Computed values

rhombohedral SnGe₃ (R3̄m), neutral Sn-on-Ge antisite (site 3 of 3), 32-atom supercell, Ge-rich conditions by SCAN+rVV10 (remark: doubtful: it includes the strain energy of another functional's geometry) => defect formation energy 0.08 eV
YRh2Sn (I4/mmm) by MACE-MPA-0 (machine-learned potential) (remark: doubtful: it relaxed to a cell whose proportions differ from the given one's by over 8%) => formation enthalpy -0.80 eV/atom